Calculated properties

DFT (r2SCAN) predicts that the (1-10) triclinic Sr2La2Mg2TaSbO12 surface (space group P1, triclinic) (remark: may be polar) has a specific surface energy of 1.48 J m⁻². BEEF-vdW, on RPBE's structures gives the (001) monoclinic Pt2GaGe surface (space group P21/m, monoclinic) (slab: large) a ΔE_ads of O* (DFT, BEEF-vdW) of 0.93 eV, a ΔE_CO* (BEEF-vdW) of -0.53 eV and a ΔΔE_ads(O − CO) from DFT with BEEF-vdW of 1.47 eV. hybrid DFT (HSE06) gives BaLaAgTe3 (space group Cmcm) a theoretical band-gap energy of 1.57 eV. DFT (r2SCAN) predicts that hexagonal Mg3Ti2C (space group P63/mmc, hexagonal) has a crystallographic density Dx of 2.85 g/cm^3, an energy relative to the most stable decomposition products of 3 meV/atom, an E_coh per atom of 4.06 eV per atom and a density of states at the Fermi level of 0.39 per eV per atom.